Calculated properties

crystal; system; method; remark; result
amorphous oxide with a metal composition of In:Ga:Zn = 1:4:1; "In atom (bonded to 5 O; 2.70 Å from the defect) at interstitial H (charge -1; as H on metal; nearest metals Ga at 1.6 Å, Ga at 2.5 Å, In at 2.7 Å, Ga at 2.9 Å and Ga at 3.4 Å)"; HSE06 on r2SCAN geometries; "such values missed their lab check, which had only other elements; a learned potential made the glass; usually not the lowest form at this charge; the sign means little, as η is near 1"; quadrupole coupling C_Q of ¹¹⁵In -294 MHz
the reactant complex of the gas-phase protolysis MoCl4 + CH3OH → Mo(CH3O)Cl3 + HCl; triplet; ωB97X-D3(BJ); -; "H-Cl distance (bond that the reaction forms) 2.67 Å; H-Cl Mayer bond order (bond that the reaction forms) 0.00"
α-Al2O3; Fe(Al), charge 0, spin 5/2, about C3 symmetry, nucleus: Al with 6 O at 1.85 to 1.98 Å, 3.47 Å from the atom with the most spin, mean of 3 alike; PBEsol on HSE06 geometries; -; net spin on the atom (in its Voronoi cell) 0.005 electrons
the gas-phase reaction Al(triaz)3 → Al(triaz)2 + triaz; triaz: 1,3-diisopropyltriazenido; a collision-limit estimate on PBE0-D3(BJ); not checked against measurements; "log10 of an upper bound on the high-pressure rate constant in s⁻¹ (200 °C) -23.7; log10 of an upper bound on the high-pressure rate constant in s⁻¹ (300 °C) -15.5; log10 of an upper bound on the high-pressure rate constant in s⁻¹ (400 °C) -9.7"
gaseous WF5(NCO); name: pentafluoro(isocyanato)tungsten; ωB97M-V//ωB97X-D3(BJ); -; "W 5d share of the extra electron's orbital in the relaxed anion 64 %; F 2p share of the extra electron's orbital in the relaxed anion 20 %; share of the extra electron's orbital in the relaxed anion that lies outside the free atoms' occupied shells 5 %; root-mean-square radius of the extra electron's orbital in the relaxed anion 1.6 Å"
CN adsorbed on the Ru (0001) facet; -; optB88-vdW//rev-vdW-DF2; the same calculation in rev-vdW-DF2 missed its lab check; formation energy (against CH4(g), NH3(g) and H2(g)) 1.68 eV
amorphous HfO2 with 6.7 OH per nm²; "reaction O-H* + Hf(MeCp)2Me(OMe) → O-Hf(MeCp)2Me* + MeOH (Hf(MeCp)2Me(OMe) = methoxo(methyl)bis(methylcyclopentadienyl)hafnium) at a full inhibitor layer of butylphosphonic acid (bound by BuPO3H2 + OH* → PC4H10O3* + H2O; 3.3 per nm²), 1.19 nm² cell, gas at 10 Pa"; transition-state theory on r2SCAN+rVV10; "not checked against measurements; a spectator ligand has slipped on or left its metal; no saddle was found; one patch of a glass that a learned potential made; the products lie above the transition state; with estimated vibrations"; "log10 of the net rate per site in s⁻¹, ignoring competing reactions (150 °C) -30.0; log10 of the net rate per site in s⁻¹, ignoring competing reactions (250 °C) -24.7; log10 of the net rate per site in s⁻¹, ignoring competing reactions (350 °C) -21.0"
amorphous oxide with a metal composition of In:Ga:Zn = 4:1:1; "Ga atom (bonded to 5 O; 3.85 Å from the defect) at interstitial H (charge -1; as H on metal; nearest metals In at 1.9 Å, In at 2.2 Å, In at 2.5 Å, In at 2.6 Å and Zn at 3.2 Å)"; r²SCAN; "not checked against measurements; a learned potential made the glass; usually not the lowest form at this charge; includes a lasting rearrangement of the glass; without the cell's charged background, about 0.2 eV higher per unit of positive charge; with the core hole its sign may differ"; "initial-state Ga 1s binding-energy shift (relative to its element's mean in the defect-free film) -0.03 eV; initial-state Ga 1s binding-energy shift (relative to the same atom without the defect) -0.04 eV"